{"formula": "ordered Zr₀.₅Ti₁.₅CS", "sg": "No. 156", "xc": "DFT (r2SCAN)", "resistivity from phonons at 300 K (in the basal plane) [μΩ cm]": 15.51, "resistivity from phonons at 300 K (along c) [μΩ cm]": 28.21, "electron-phonon coupling constant λ": 0.112, "electrons' mean free path at 300 K [nm]": 18.81}
{"formula": "Al₂Ga₃La", "sg": "No. 164", "xc": "DFT (r2SCAN)", "resistivity from phonons at 300 K (in the basal plane) [μΩ cm]": 13.37, "resistivity from phonons at 300 K (along c) [μΩ cm]": 46.40, "electron-phonon coupling constant λ": 0.418, "electrons' mean free path at 300 K [nm]": 10.38}
{"formula": "BaCuSnGe2", "sg": "I4mm", "xc": "DFT (r2SCAN)", "resistivity from phonons at 300 K (in the basal plane) [μΩ cm]": 11.89, "resistivity from phonons at 300 K (along c) [μΩ cm]": 67.04, "electron-phonon coupling constant λ": 0.367, "electrons' mean free path at 300 K [nm]": 11.38}
{"formula": "MoTa3Nb2C3", "sg": "P3m1", "xc": "DFT (r2SCAN)", "resistivity from phonons at 300 K (in the basal plane) [μΩ cm]": 20.86, "resistivity from phonons at 300 K (along c) [μΩ cm]": 16.62, "electron-phonon coupling constant λ": 0.209, "electrons' mean free path at 300 K [nm]": 12.66}